{"compound": "cubic boron arsenide", "space_group": "F-43m", "system": "point defect Zr_B, defect charge +1, Zr in a relaxed off-site position, scattering by free carriers excluded, 1e20 defects per cm³", "method": "PBEsol (partly with r2SCAN force constants) + T-matrix and Boltzmann transport", "remark": "the same calculation in r2SCAN missed its lab check on dopants that give free carriers; from a small supercell, whose images affect the defect strongly", "300 K lattice thermal conductivity with phonon MFPs boundary-limited to 20 nm [W m-1 K-1]": 14.9, "300 K lattice thermal conductivity with phonon MFPs boundary-limited to 100 nm [W m-1 K-1]": 30.8, "300 K lattice thermal conductivity with phonon MFPs boundary-limited to 1000 nm [W m-1 K-1]": 49.6}